With HISS, we obtain for interstitial Cl in amorphous InGaZnO4 (at a site where it rests at charge -1 as a chloride ion, with Cl bonded to Zn at 2.30 Å, Zn at 2.51 Å, Zn at 2.68 Å, Fermi level at the conduction band minimum, against ½Cl2) (remark: a learned potential made the glass; not checked against measurements; one site in one model) a formation energy (charge -1) of -0.83 eV.
With rev-vdW-DF2 on r²SCAN+rVV10 geometries, we obtain for one He atom in amorphous SiO2 of ordinary density, built by bond switching (remark: not checked against measurements; the glass is a bond-switching model) a solution energy at the lowest site (from the free gas, negative if bound, median over 5 cells) of -0.05 eV.